Calculated properties

WReS₆ (P4/mmm, No. 123) / GGA-PBEsol / calculated band-gap energy 0.00 eV
Na2GeO3 (Cmc21), -1.5% biaxial strain in the (001) plane / HSE06@PBE / calculated minimum direct band gap 5.212 eV
Ni2InSb (Pmn21), -1% uniaxial strain along [010] / GGA-PBEsol / average volume per atom 16.0 Å^3/atom
CdSnSSe (P4/mmm), at 2 GPa / GGA-PBE / electronic DOS in a window of about ±0.2 eV centered on the Fermi energy 0.183 states/eV per atom / avg. Fermi velocity vF 7.375 10⁵ m/s
InGa₅Al₂S₈ (P3m1, No. 156) / PBE+D3(BJ) / formation energy per atom -0.75 eV/atom
MgZnSe2 (R3m), +1.5% uniaxial strain along [11-20] / DFT-LDA / calculated minimum direct band gap 1.391 eV
Li₂AuGa (F-43m, No. 216) / PET-MAD-S 1.6 (machine-learned potential) (remark: without LO-TO splitting) / top zone-centre optical mode 393 1/cm
wurtzite GaN (P63mc), at 10 GPa / GGA-PBE / calculated minimum direct band gap 2.274 eV [experimental value: GaN (2H, P63mc) at ambient pressure: band gap 3.4 eV]
Ga3ScO6 (R3) / revPBE / average volume per atom 10.9 Å^3/atom
anti-CdCl2-type Cs2O (R-3m), -2.25% biaxial strain in the (0001) plane / PET-MAD-S 1.6 (machine-learned potential) (remark: doubtful: it relaxed to a cell whose proportions differ from the given one's by over 8%) / E_strained − E_unstrained 1.667 meV/atom / average in-plane stress (tensile positive) -0.384 GPa
NaMnAs (P4/nmm, No. 129), -2.4% (110) biaxial strain / GGA-PBEsol / magnetic moment per atom 0.00 Bohr magnetons per atom
Mn₄CoVO₈ (P-1, No. 2) / PBE+U / largest atomic spin magnetic moment 4.570 μ_B
MgAl2N2 (R-3m) / MACE-MPA-0 (machine-learned potential) / c44 34.94 GPa / Hill-averaged Poisson ratio 0.296 / aggregate compressional wave velocity VP 9.022 km/s / speed of sound (shear waves, polycrystal) 4.853 km/s / elastic Debye temperature θD 720.1 K
SnSi (Pmma, No. 51), -2% (010) biaxial strain / GFN1-xTB (tight binding) / average volume per atom 26.7 Å^3/atom
TiReS₂Te₂ (P-6m2, No. 187), P = 1 GPa / r²SCAN+rVV10 / average volume per atom 21.9 Å^3/atom
GaAlInN3 (P3m1) / PBE+SOC / conduction-band effective mass 0.28 m0